Crystal  System  Method  Remark  Result
orthorhombic Fe3Al2Si4(010) on a trigonal Ho2O2Se(0001) substrate  -  r²SCAN+rVV10 with HSE06 band edges  this method failed a lab check: a barrier's change between two metals on one substrate; 4f levels left out  n-SBH 0.66 eV; p-SBH 2.30 eV
Zr0.6Al0.4O1.8 gate dielectric on 4H-SiC  -  r²SCAN with hybrid band edges  a learned potential made the glass  ΔEv (4H-SiC relative to Zr0.6Al0.4O1.8) 2.44 eV
Ni3In/Al2O3 gate stack  -  DFT (r2SCAN)  a learned potential made the glass  work function of the metal surface exposed by separating the interface 4.234 eV; unrelaxed work of separation 0.713 J/m2
amorphous Sr0.6La0.4O1.2 on InGaAs2  -  r²SCAN with hybrid band edges  a learned potential made the glass; this method failed its lab check  ΔEc (Sr0.6La0.4O1.2 relative to InGaAs2) 2.131 eV; ΔEv (InGaAs2 relative to Sr0.6La0.4O1.2) 1.80 eV
hexagonal YCu5(0001) deposited on rhombohedral Bi2Se3(0001)  -  r²SCAN+rVV10  -  d_min (film–substrate) 2.41 Å; dipole-induced potential shift at the interface -0.49 eV
tetragonal Nb5Ge3(211) deposited on rhombohedral MgAl2Se4(0001)  -  r²SCAN+rVV10  -  d_min (film–substrate) 2.80 Å; dipole-induced potential shift at the interface 0.56 eV
Se_Si substitutional impurity at the NiSi(100)∥Si(111) interface  1.3×10¹⁴ atoms/cm²  DFT (r2SCAN)  the contact is strongly strained; an idealized interface; this method failed its lab check  energy difference ΔE for Si-site substitution in bulk-like Si, measured from the main interface site 1.41 eV; energy for Si-site substitution in the sixth atomic plane of Si with respect to the main interfacial site 1.31 eV; dopant energy on the Si lattice site in the third Si atomic layer from the interface, relative to the primary interface site 0.56 eV; energy for Si-site substitution in the second atomic layer of Si with respect to the main interfacial site 0.29 eV; total energy with the impurity replacing Si in the first atomic layer of Si minus that with it at the main interface site 0.00 eV; energy for Si-site substitution in the NiSi interior with respect to the main interfacial site 1.12 eV
F_i at the AlAs/GaAs(001) heterointerface  0.78×10¹⁴ atoms/cm²  DFT (r2SCAN)  -  interfacial segregation energy relative to bulk GaAs -0.82 eV; interfacial segregation energy relative to bulk AlAs -0.15 eV